First-principles data

At the HSE06-D3(BJ)//r²SCAN+rVV10 with a CCSD(T) cluster correction level, the etch step (*O)SiF3 + SF4(g) → *OSF3 + SiF4(g) (SF4 breaking the last Si-O back bond; once the site has reacted with 2 HF) on SiO2 (amorphous, OH surface density 4.1/nm²) (at the Si atom initially coordinated to three F at 1.56, 1.57 and 1.57 Å and one O at 1.60 Å, breaking the 1.60 Å bond, 1.45 nm² supercell) (remark: not checked against measurements; one patch of a glass that a learned potential made; one site of one small amorphous model; the surface is metastable, as it has a lower form) shows a ΔE_ads prior to reaction (< 0 when bound) of -0.41 eV, an energy of the separated products relative to the separated reactants of 0.33 eV and an energy of reaction from infinitely separated reactants to surface-bound products prior to desorption of -0.06 eV.
At the HSE06-D3(BJ)//r²SCAN+rVV10 level, the reaction SnH4(g) → SnH3* + H* (dissociative adsorption) at neighbouring atoms of two dimers in one row (bare Ge and bare Ge) on clean Ge(001) 2×1 (A = 2.56 nm² per surface cell) (remark: not checked against measurements) shows an adsorption energy of the reactant before it reacts (negative values mean binding) of -0.62 eV and a reaction energy ΔE, separated reactants → product of -1.75 eV.
According to r²SCAN+rVV10, the etch step (*Si)SiCl3 + HF(g) → *SiH + SiCl3F(g) (HF breaking the last Si-Si back bond) on Si(111) with every top Si atom bearing a single H (surface area of 1.15 nm² per cell) (remark: not checked against measurements) has a ΔE_ads before reaction (negative if bound) of -0.22 eV, a net reaction energy including product desorption, relative to the separated reactants of -1.06 eV, an energy change from the separated reactants to the products as adsorbed, desorption not included of -1.21 eV and an energy change on desorption of the gaseous product of 0.15 eV.
According to RPBE//r²SCAN+rVV10, the reaction SiH4(g) → SiH3* + H* (dissociative adsorption; SiH3 goes to the N atom and H to the In atom) at two bonded surface atoms (bare In and bare N) on clean InN(10-10) surface (A = 1.61 nm² per surface cell) (remark: not checked against measurements) has an adsorption energy of the reactant before it reacts (negative values mean binding) of 0.07 eV and a reaction energy ΔE, separated reactants → product of -1.73 eV.
At the rev-vdW-DF2//r²SCAN+rVV10 level, the etch step CH2F2(g) → CH2 (on 1 N) + 2 F (each on 1 Al) (CH2F2 breaking its C-F bond) on clean (10-10) facet of AlN (simulation cell of 0.93 nm²) (remark: not checked against measurements) shows a ΔE_ads prior to reaction (< 0 when bound) of -0.82 eV and a ΔE (separated reactants → product) of -5.34 eV.
According to RPBE//r²SCAN+rVV10, the ligand transfer F* + AlCl(CH3)2 → CH3* + AlFCl(CH3), which hands CH3 to a top Sc atom (originally bonded to 5 F) on ScF3(100) at its fivefold site (1.62 nm² cell) (remark: not checked against measurements) has a ΔE_ads before reaction (negative if bound) of -0.89 eV, an energy change from the separated reactants to the products as adsorbed, desorption not included of -0.16 eV and a reaction energy ΔE = E(separated products) − E(separated reactants), lowest-energy surface structure found of 1.51 eV.
According to RPBE//r²SCAN+rVV10, the etch step (*N)2(*NH)Si(SH) + HF(g) → (*N)2(*NH)SiF + H2S(g) (HF replacing SH) on β-Si3N4(0001) with surface group densities of 6.0 nm⁻² for NH2 and 6.0 nm⁻² for NH (simulation cell of 1.50 nm²) (remark: not checked against measurements) has a ΔE_ads prior to reaction (< 0 when bound) of -0.23 eV, an energy of the separated products relative to the separated reactants of -1.09 eV, an energy of reaction from infinitely separated reactants to surface-bound products prior to desorption of -1.10 eV and an E_des of the gaseous product of 0.01 eV.
At the ωB97M-V//r²SCAN+rVV10 with a CCSD(T) cluster correction level, the reaction SiHCl3(g) + H* → SiHCl2* + HCl(g) (exchange with a surface group; the two bonds swap partners) at a surface Ge atom next to Ge on Si(001)-(2×1):H (A = 2.36 nm² per surface cell) (remark: not checked against measurements) shows an adsorption energy of the reactant before it reacts (negative values mean binding) of -0.39 eV, an overall reaction energy, from separated reactants to separated products of 0.36 eV, an E_rxn with the gaseous product still adsorbed, relative to the separated reactants of 0.20 eV and a ΔE_des of the gaseous product of 0.16 eV.
At the r²SCAN+rVV10 level, the ligand transfer F* + Hacac → acac* + HF, which hands acac to a top In atom (originally bonded to 6 F) on InF3 (01-12) (surface area of 1.17 nm² per cell) (remark: not checked against measurements) shows a ΔE_ads before reaction (negative if bound) of -1.27 eV, an energy change from the separated reactants to the products as adsorbed, desorption not included of -0.83 eV and a reaction energy ΔE = E(separated products) − E(separated reactants), lowest-energy surface structure found of -0.41 eV.
According to rev-vdW-DF2//r²SCAN+rVV10, the reaction CH4(g) → CH3* + H* (dissociative adsorption; CH3 goes to the Ga adatom and H to the N rest atom) at an adatom and the nearest rest atom (bare Ga and bare N) on bare GaN(000-1)-2×2 surface with Ga adatoms (A = 1.05 nm² per surface cell) (remark: not checked against measurements) has an adsorption energy of the reactant before it reacts (negative values mean binding) of -0.13 eV and a reaction energy ΔE, separated reactants → product of -2.32 eV.
At the r²SCAN+rVV10 level, the reaction Ga(C2H5)3(g) → Ga(C2H5)2* + C2H5* (dissociative adsorption; Ga(C2H5)2 goes to the P atom and C2H5 to the In atom) at the two atoms of one dimer (bare In and bare P) on clean (2×4)-reconstructed (001) surface of InP with mixed dimers (A = 2.77 nm² per surface cell) (remark: not checked against measurements) shows an adsorption energy of the reactant before it reacts (negative values mean binding) of -1.14 eV and a reaction energy ΔE, separated reactants → product of -1.39 eV.
At the ωB97M-V//r²SCAN+rVV10 level, the ligand transfer O* + SO2Cl2 → O-SO2Cl* + Cl*, which hands Cl to a top Zr atom (originally bonded to 6 O) on bare monoclinic ZrO2(-111) (1.33 nm² cell) (remark: not checked against measurements) shows a ΔE_ads before reaction (negative if bound) of -1.06 eV and a ΔE_rxn (separated reactants → product) of -3.71 eV.